Computed values

orthorhombic PtTa [Pmma] by SG4 => formation energy -0.64 eV atom⁻¹
TiIrGe [P-6m2], -1.5% uniaxial strain along [0001] by r2SCAN+SOC => V/N 14.8 Å³/atom